LaYO2(O2) (Cm) was studied in HSE, where its optical dielectric constant equals 3.77, its real part of the refractive index equals 1.94, its optical birefringence equals 0.097, its normal-incidence reflectivity from ε∞ equals 0.102 and its electronic contribution to the polarizability equals 9.72 Å³ per formula unit.
Within HSE, NbBO4 (I41/amd) is found to have an optical dielectric constant of 5.04, a real part of the refractive index of 2.25, an optical birefringence of 0.005, a normal-incidence reflectivity from ε∞ of 0.147 and an electronic contribution to the polarizability of 7.30 Å³ per formula unit.
Sr3Ga4O9 (P-1) was studied in HSE, where its optical dielectric constant equals 2.99, its real part of the refractive index equals 1.73, its optical birefringence equals 0.017, its normal-incidence reflectivity from ε∞ equals 0.071 and its electronic contribution to the polarizability equals 23.0 Å³ per formula unit.
SrV2O6 (C2/c) was studied in r²SCAN, where its optical dielectric constant equals 3.12, its lattice contribution to the static dielectric constant equals 4.00, its real part of the refractive index equals 1.77, its optical birefringence equals 0.200, its normal-incidence reflectivity from ε∞ equals 0.077 and its electronic contribution to the polarizability equals 15.7 Å³ per formula unit.
K4GeO4 (P-1) was studied in HSE, where its optical dielectric constant equals 2.50, its real part of the refractive index equals 1.58, its optical birefringence equals 0.014, its normal-incidence reflectivity from ε∞ equals 0.051 and its electronic contribution to the polarizability equals 13.1 Å³ per formula unit.
zinc-blende CdSe was studied in HSE, where its optical dielectric constant equals 6.08, its real part of the refractive index equals 2.47, its optical birefringence equals 0.000, its normal-incidence reflectivity from ε∞ equals 0.179 and its electronic contribution to the polarizability equals 8.52 Å³ per formula unit. In experiments on CdSe (P63mc), the refractive index is 2.64 and the size of the birefringence is 0.019 (single crystal, positive uniaxial). In experiments on CdSe (wurtzite, P63mc), the electronic permittivity is 5.98 (averaged).
MgZnSe2 (Cm) was studied in HSE, where its optical dielectric constant equals 5.04, its real part of the refractive index equals 2.25, its optical birefringence equals 0.026, its normal-incidence reflectivity from ε∞ equals 0.147 and its electronic contribution to the polarizability equals 13.3 Å³ per formula unit.
BaMgSbF (P4/nmm) was studied in HSE, where its optical dielectric constant equals 6.32, its real part of the refractive index equals 2.51, its optical birefringence equals 0.416, its normal-incidence reflectivity from ε∞ equals 0.185 and its electronic contribution to the polarizability equals 15.6 Å³ per formula unit.
PrMnGeO5 (P-1) was studied in r2SCAN+U and HSE06, where its optical dielectric constant equals 4.09, its lattice contribution to the static dielectric constant equals 8.55, its real part of the refractive index equals 2.02, its optical birefringence equals 0.186, its normal-incidence reflectivity from ε∞ equals 0.114 and its electronic contribution to the polarizability equals 12.2 Å³ per formula unit.
Within r²SCAN, Sc2(SO3)3 (P6_3/m) is found to have an optical dielectric constant of 2.97, a lattice contribution to the static dielectric constant of 4.64, a real part of the refractive index of 1.72, an optical birefringence of 0.085, a normal-incidence reflectivity from ε∞ of 0.070 and an electronic contribution to the polarizability of 20.2 Å³ per formula unit.
Within HSE, GdTaO4 (P2/c) is found to have an optical dielectric constant of 4.16, a real part of the refractive index of 2.04, an optical birefringence of 0.096, a normal-incidence reflectivity from ε∞ of 0.117 and an electronic contribution to the polarizability of 9.28 Å³ per formula unit.
Within r2SCAN+U and HSE06, sillenite Bi12CoO20 is found to have an optical dielectric constant of 5.73, a lattice contribution to the static dielectric constant of 39.9, a real part of the refractive index of 2.39, an optical birefringence of 0.000, a normal-incidence reflectivity from ε∞ of 0.169 and an electronic contribution to the polarizability of 77.3 Å³ per formula unit.
AgNi(SO4)2 (C2/m) was studied in HSE, where its optical dielectric constant equals 3.87, its real part of the refractive index equals 1.97, its optical birefringence equals 0.351, its normal-incidence reflectivity from ε∞ equals 0.106 and its electronic contribution to the polarizability equals 16.9 Å³ per formula unit.
MnVO4 (Imma) was studied in r2SCAN+U and HSE06, where its optical dielectric constant equals 5.66, its lattice contribution to the static dielectric constant equals 31.0, its real part of the refractive index equals 2.38, its optical birefringence equals 0.583, its normal-incidence reflectivity from ε∞ equals 0.167 and its electronic contribution to the polarizability equals 9.20 Å³ per formula unit.
Ag4CdSi2S7 (Cc) was studied in r²SCAN, where its optical dielectric constant equals 5.95, its lattice contribution to the static dielectric constant equals 3.52, its real part of the refractive index equals 2.44, its optical birefringence equals 0.086, its normal-incidence reflectivity from ε∞ equals 0.175 and its electronic contribution to the polarizability equals 45.3 Å³ per formula unit.
GeSbSe (C2/m) was studied in r2SCAN and r2SCAN+rVV10, where its optical dielectric constant equals 13.3, its lattice contribution to the static dielectric constant equals 1.74, its real part of the refractive index equals 3.64, its optical birefringence equals 0.835, its normal-incidence reflectivity from ε∞ equals 0.324 and its electronic contribution to the polarizability equals 16.3 Å³ per formula unit.